According to GW (G₀W₀@PBE), tetragonal ZrOS (P4/nmm) (+2% biaxial strain in the (001) plane) has a theoretical band gap of 1.96 eV. According to r²SCAN, MnFeGe2 (P2_1, No. 4) (under uniaxial strain of -0.8% in the [100] direction) has a theoretical band gap of 0.00 eV.